Simulation summary

- KNaZn2BiSb (Cm): hybrid DFT (HSE06) theoretical band gap 0.43 eV
- (11-20) Ir₂HfSc₂ surface (P-3m1), 8.9 Å slab: DFT-LDA theoretical band gap 0.00 eV
- SnCuPd₄ (C2/m): r2SCAN+SOC theoretical band gap 0.00 eV
- Pb2HgO2Cl2 (C2/m), (110) surface, 3.7 Å film: HSE03 theoretical band gap 4.02 eV
- (110) AuCa₂Sr surface (P4mm), 10.6 Å slab: hybrid DFT (HSE06) theoretical band gap 0.00 eV
- (11-20) ordered AlAs₀.₅Sb₀.₅ surface (P3m1), 8.3 Å slab: hybrid DFT (HSE06) theoretical band gap 1.90 eV
- In2Ga6As2Bi3Sb3 (C2): DFT (r2SCAN) theoretical band gap 0.00 eV
- (100) SnRbCl₃ surface (P2₁/m), 10.9 Å slab: DFT (PBEsol) theoretical band gap 3.15 eV
- NiV₂Ta₃ (Cmmm): PBEsol+DMFT theoretical band gap 0.00 eV
- ordered MoS₁.₄Se₀.₂Te₀.₄ (Cm), isolated sheet, number of layers: 1: HISS theoretical band gap 2.00 eV
- Mo3MnAl2C2 (P3m1), (11-20) surface, 4.4 Å film: hybrid DFT (HSE06) theoretical band gap 0.00 eV
- Heusler SnCuNi₂: DFT (PBEsol) theoretical band gap 0.00 eV
- Ni₃PdPtFe₅ (Amm2): BLYP theoretical band gap 0.00 eV
- YSr₂S₃ (P-3m1): HISS theoretical band gap 0.00 eV
- ordered Hg₀.₂Zn₀.₈S₀.₂Te₀.₈ (Cm): hybrid DFT (HSE06) theoretical band gap 0.68 eV
- (11-20) ordered Ga₀.₆Al₀.₄P₀.₆Sb₀.₄ surface (R3m), 8.1 Å slab: r2SCAN+SOC theoretical band gap 1.13 eV